Calculated properties

[HSE06 ΔSCF on r2SCAN+rVV10 geometries] hydroxylated m-HfO2(-111) with terminal and bridging OH coverages of 2.3 and 2.3 nm⁻², C atom (in C5H7O2; bonded to 3 H and C; one of 2 alike) of reacted acetylacetone (enol) (split into C5H7O2 (on Hf) and H (on O)), at a coverage of 0.76/nm² (remark: not checked against measurements; other products may be lower): carbon 1s core-level shift relative to C bonded to 3 H and C in acetylacetone vapour, averaged over 2 such atoms = -0.67 eV
[r2SCAN ΔSCF on r2SCAN+rVV10 geometries] (0001)-oriented wurtzite-phase ZnO, surface-hydroxylated to 5.6 bridging OH groups/nm², C atom (in C5H13InNO; bonded to 2 H, C and In) of the adsorbed product of the step O-InMe(dmp)* + H2O → O-In(OH)(dmp)* + CH4 (earlier: InMe2(dmp) binds at O-H and loses Me as CH4; dmp = 3-dimethylaminopropyl), at a coverage of 0.92/nm² (remark: not checked against measurements; the slab has an unscreened polarization field; the product may have lower forms): core-level C 1s binding-energy shift (relative to C bonded to 2 H, C and In in gaseous InMe2(dmp)) = -1.42 eV, initial-state part of the C 1s shift (relative to C bonded to 2 H, C and In in gaseous InMe2(dmp)) = -0.39 eV, final-state (screening) part of the C 1s shift (relative to C bonded to 2 H, C and In in gaseous InMe2(dmp)) = -1.03 eV
[r2SCAN ΔSCF on r2SCAN+rVV10 geometries] (101)-oriented α-cristobalite SiO2 with 4.9 × 10¹⁴ surface Cl atoms/cm², C atom (in CH3; bonded to 3 H, and to Si of the surface) of reacted AlMe2Cl (split into CH3AlCl2 (with Cl from the slab, on Cl) and CH3 (on Si)), at a coverage of 0.61/nm² (remark: not checked against measurements; other products may be lower): C 1s binding energy shift relative to C bonded to 3 H and Al in gas-phase AlMe2Cl = -0.21 eV, initial-state C 1s core-level binding-energy shift (reference: C bonded to 3 H and Al in gaseous AlMe2Cl) = 0.58 eV, ΔEFS for C 1s relative to C bonded to 3 H and Al in gaseous AlMe2Cl = -0.79 eV
[CCSD(T) with a fixed core hole on r2SCAN+rVV10 geometries] gaseous butylamine (BuNH2), C atom (bonded to 3 H and C), free molecule: C 1s chemical shift referenced to the carbon atom bonded to 4 H in the free CH4 molecule = -0.27 eV
[HSE06 ΔSCF on r2SCAN+rVV10 geometries] hydroxylated (-111) face of monoclinic-phase ZrO2 bearing 4.5 bridging OH groups per square nanometer, C atom (bonded to 3 H and In; 1.3 Å above the adsorbate-free surface's top heavy atom) of intact adsorbed InMe3, at a coverage of 0.75/nm² (remark: not checked against measurements; a bond of the surface opens): C 1s XPS chemical shift vs. gas-phase In(CH3)3 (C bonded to 3 H and In) = -1.29 eV
[r2SCAN ΔSCF on r2SCAN+rVV10 geometries] Si3N4(0001) (β phase, NH2: 6.0 nm⁻², NH: 6.0 nm⁻²), C atom (in C9H24HfN3; bonded to 3 H and N; C-N 1.45 Å) of the adsorbed product of the step N-H* + Hf(NEtMe)4 → N-Hf(NEtMe)3* + HNEtMe, at a coverage of 0.67/nm² (remark: not checked against measurements; the product may have lower forms): core-level shift of C 1s, referenced to C bonded to 3 H and N in isolated Hf(NEtMe)4, mean of 4 such atoms = -1.29 eV, initial-state contribution to the C 1s core-level binding-energy shift relative to C bonded to 3 H and N in gaseous Hf(NEtMe)4, averaged over 4 such atoms = -0.50 eV, C 1s CLS final-state contribution (ref. C bonded to 3 H and N, gaseous Hf(NEtMe)4, mean over 4 such atoms) = -0.79 eV
[r2SCAN ΔSCF on HSE06 geometries] SiO2/4H-SiC (polar faces), C atom (bonded to 3 Si at 1.79 to 1.80 Å; 2.3 Å from the defect's centre; 1.0 Å into the 4H-SiC from the interface at the Si face (0001) of 4H-SiC) at a Si vacancy with added 3 H (charge -1; 3.4 Å into the 4H-SiC from the interface at the Si face (0001) of 4H-SiC) in a stack (remark: atoms' shifts narrowly missed their lab check; one small model of the interface): EB(C 1s) − ⟨EB⟩(C 1s inside defect-free 4H-SiC) = -1.85 eV
[r2SCAN ΔSCF on r2SCAN+rVV10 geometries] clean anatase TiO2(101), C atom (bonded to 2 H and 2 C; one of 2 alike) of intact adsorbed BuSH, at a coverage of 0.86/nm² (remark: not checked against measurements): core-level C 1s binding-energy shift (relative to C bonded to 2 H and 2 C in gaseous BuSH, the lower in binding energy of 2 such) = -0.46 eV, initial-state part of the C 1s shift (relative to C bonded to 2 H and 2 C in gaseous BuSH, the lower in binding energy of 2 such) = 0.77 eV, final-state (screening) part of the C 1s shift (relative to C bonded to 2 H and 2 C in gaseous BuSH, the lower in binding energy of 2 such) = -1.23 eV
[RPBE ΔSCF on r2SCAN+rVV10 geometries] clean C54-TiSi2(001) slab, C atom (bonded to H, 2 C and Ru; one of 3 alike) of intact adsorbed RuCp2, at a coverage of 0.64/nm² (remark: not checked against measurements; the thin slab distorts; the surface is metastable, as it has a lower form; partly dissociated, with a bond stretched by over 18%; a bond of the surface opens): vacuum-referenced C 1s binding-energy shift (work function of the adsorbate-free surface added) vs. C bonded to H, 2 C and Ru in gas-phase bis(cyclopentadienyl)ruthenium = -2.17 eV
[PBEsol ΔSCF on r2SCAN+rVV10 geometries] bare Cu(111), C atom (in C6H14N; bonded to H, N and 2 C; one of 2 alike) of the adsorbed product of the step SiH3(NiPr2) → SiH3* + NiPr2*, coverage 1.14 per nm² (remark: not checked against measurements; the product may have lower forms): core-level C 1s binding-energy shift (relative to C bonded to H, N and 2 C in gaseous SiH3(NiPr2), after adding the adsorbate-free surface's work function) = -1.40 eV
[r2SCAN ΔSCF on r2SCAN+rVV10 geometries] clean RuAl(110) surface, C atom (bonded to H and 2 C, and to Ru of the surface) of intact adsorbed (2,4-dimethylpentadienyl)(ethylcyclopentadienyl)ruthenium, at a coverage of 1.00/nm² (remark: not checked against measurements; partly dissociated, with a bond stretched by over 18%): core-level C 1s binding-energy shift (relative to C bonded to H, 2 C and Ru in gaseous Ru(EtCp)(dmpd), 1.43, 1.43 and 2.18 Å from its heavy neighbours, after adding the adsorbate-free surface's work function) = -1.11 eV, initial-state part of the C 1s shift (relative to C bonded to H, 2 C and Ru in gaseous Ru(EtCp)(dmpd), 1.43, 1.43 and 2.18 Å from its heavy neighbours, after adding the adsorbate-free surface's work function) = 1.27 eV, final-state (screening) part of the C 1s shift (relative to C bonded to H, 2 C and Ru in gaseous Ru(EtCp)(dmpd), 1.43, 1.43 and 2.18 Å from its heavy neighbours, after adding the adsorbate-free surface's work function) = -2.38 eV
[RPBE ΔSCF on r2SCAN+rVV10 geometries] adsorbate-free Ti(0001), C atom (in C2H3O; bonded to 3 H and C) of reacted acetic acid (split into C2H3O (on Ti) and OH (on Ti)), at a coverage of 0.84/nm² (remark: not checked against measurements; other products may be lower): EB(C 1s) + Φ(adsorbate-free surface) − EB(C 1s, C bonded to 3 H and C in AcOH gas) = -2.14 eV
[r2SCAN ΔSCF on r2SCAN+rVV10 geometries] (2×1)-reconstructed Si0.5Ge0.5(100) with each dimer atom capped by a single H, C atom (in C7H7O; bonded to H and 2 C; one of 5 alike) of reacted benzaldehyde (turned into C7H7O (with H from the slab, on Si)), at a coverage of 0.82/nm² (remark: not checked against measurements; one random arrangement of the alloy; other products may be lower): core-level C 1s binding-energy shift (relative to C bonded to H and 2 C in gaseous benzaldehyde, a mean over 5 such atoms) = -1.52 eV, initial-state part of the C 1s shift (relative to C bonded to H and 2 C in gaseous benzaldehyde, a mean over 5 such atoms) = -0.29 eV, final-state (screening) part of the C 1s shift (relative to C bonded to H and 2 C in gaseous benzaldehyde, a mean over 5 such atoms) = -1.23 eV
[r2SCAN ΔSCF on r2SCAN+rVV10 geometries] a-Al2O3 (7.2 F/nm²), C atom (bonded to O and 2 C; one of 2 alike) of intact adsorbed hexafluoroacetylacetone (enol), at a coverage of 0.90/nm² (remark: not checked against measurements; one small patch, and a learned potential made the glass; the surface is metastable, as it has a lower form; less sure, as electrons probably drifted into a level that the hole pulls down): core-level C 1s binding-energy shift (relative to C bonded to O and 2 C in gaseous Hhfac, a mean over 2 such atoms) = 0.11 eV, final-state (screening) part of the C 1s shift (relative to C bonded to O and 2 C in gaseous Hhfac, a mean over 2 such atoms) = -1.16 eV
[PBEsol ΔSCF on r2SCAN+rVV10 geometries] amorphous InGaZnO4 with 6.9 OH per nm², C atom (in C2H6GaO; bonded to 3 H and C) of the adsorbed product of the step O-GaEt2* + H2O → O-GaEt(OH)* + C2H6 (earlier: GaEt3 binds at O-H and loses Et as C2H6), coverage 0.86 per nm² (remark: not checked against measurements; one small patch, and a learned potential made the glass; the surface is metastable, as it has a lower form; the product may have lower forms): BE(C 1s) − BE(C 1s of C bonded to 3 H and C in gaseous GaEt3) = -0.78 eV
[r2SCAN ΔSCF on r2SCAN+rVV10 geometries] adsorbate-free Ru(0001), C atom (in CH3; bonded to 3 H, and to 3 Ru of the surface) of reacted Pt(MeCp)Me3 (split into C2H6Pt (on Ru), C6H7 (on Ru) and CH3 (on Ru)), at a coverage of 0.99/nm² (remark: not checked against measurements; other products may be lower): C 1s BE shift (adsorbate-free surface WF added, ref. C bonded to 3 H and Pt in MeCpPtMe3 gas) = -0.02 eV
[RPBE ΔSCF on r2SCAN+rVV10 geometries] half-monolayer (2×1) phase of O in triply coordinated sites on Mo(110), C atom (in C13H17HfO; bonded to 3 C and Hf; one of 2 alike) of reacted Hf(MeCp)2Me(OMe) (split into C13H17HfO (on Mo and O) and CH3 (on Mo)), at a coverage of 0.55/nm² (remark: not checked against measurements; other products may be lower): core-level C 1s binding-energy shift (relative to C bonded to 3 C and Hf in gaseous Hf(MeCp)2Me(OMe), after adding the adsorbate-free surface's work function) = -0.07 eV
[RPBE ΔSCF on r2SCAN+rVV10 geometries] adsorbate-free Ir(111), C atom (bonded to 3 H and C) of intact adsorbed (1,3-cyclohexadiene)(methylcyclopentadienyl)iridium, at a coverage of 0.98/nm² (remark: not checked against measurements; partly dissociated, with a bond stretched by over 18%): core-level C 1s binding-energy shift (relative to C bonded to 3 H and C in gaseous Ir(MeCp)(chd), after adding the adsorbate-free surface's work function) = -0.92 eV
[r2SCAN ΔSCF] C (space group #227), substitutional Sn next to substitutional Mg, charge 0, atom: C with 3 C at 1.49 to 1.61 Å, 1 Mg at 1.85 Å and 1 Sn at 2.32 Å, 1.8 Å from the defect (remark: such values missed their lab check; one k-point can split like atoms by about 0.3 eV): C 1s BE shift vs. pristine crystal = -1.78 eV, initial-state component of the carbon 1s XPS chemical shift, referenced to the defect-free host = -1.55 eV, final-state relaxation contribution to the C 1s BE shift from the perfect-lattice value = -0.23 eV
[HSE06 ΔSCF on r2SCAN+rVV10 geometries] clean (111) facet of bixbyite-structured Y2O3, C atom (bonded to H and 2 O, and to O of the surface) of intact adsorbed HCOOH, at a coverage of 0.52/nm² (remark: not checked against measurements; at best metastable, as a reacted form is lower): ΔBE(C 1s) vs. C bonded to H and 2 O in HCOOH(g) = -2.30 eV